First-principles data

## Be2CdS3 (110) in No. 36
r²SCAN+rVV10 results
specific surface energy: 0.7 J/m^2

## WIn6O12 (21-31) in No. 148
r²SCAN results
remark: perhaps lowered by a distortion
specific surface energy: 1.0 J/m^2

## InAuHf (111) in No. 216
GGA-PBEsol results
remark: may be polar
specific surface energy: 1.5 J/m^2

## ZnCuLiTe2 (112) in No. 115
r²SCAN results
specific surface energy: 0.4 J/m^2

## Al2RhNi (101) in No. 123, spin polarization neglected
r²SCAN+rVV10 results
specific surface energy: 2.5 J/m^2

## Pd8Ti (211) in No. 139
r²SCAN results
specific surface energy: 1.8 J/m^2

## AuMg7Ca24O32 (021) in No. 12
r²SCAN results
specific surface energy: 1.4 J/m^2

## fluorite-type Al2Cu (111)
r²SCAN results
specific surface energy: 1.4 J/m^2

## ScSmO3 (112) in No. 62
r²SCAN results
specific surface energy: 1.4 J/m^2

## Ac2Pd6Si in R-3m, (11-23) surface
r²SCAN results
specific surface energy: 1.2 J/m^2

## CsNO3 (102) in No. 62
r²SCAN+rVV10 results
specific surface energy: 0.3 J/m^2

## Ga2InLi3O6 (131) in No. 12
r²SCAN+rVV10 results
specific surface energy: 1.0 J/m^2